Computed values

AsBi₃S₃ (P2₁/m, no. 11), p-type carriers by r2SCAN+SOC (remark: The undoped crystal's own electrons and holes change the coefficient by 10 μV/K or more up to 10¹⁹ per cm³ at 300 K, up to 10²⁰ at 600 K and up to 10²⁰ at 900 K, and the second set's often at heavier doping and lower temperature too. Those values hang on the gap, and on giving electrons and holes the same relaxation time. r2SCAN usually makes a gap too narrow. HSE06 gives these bands a gap of 0.05 eV) -> peak thermoelectric power factor per relaxation time at room temperature 13 ×10¹⁰ W/(m K² s), peak thermoelectric power factor per relaxation time at 600 K 31 ×10¹⁰ W/(m K² s), peak thermoelectric power factor per relaxation time at 900 K 50 ×10¹⁰ W/(m K² s)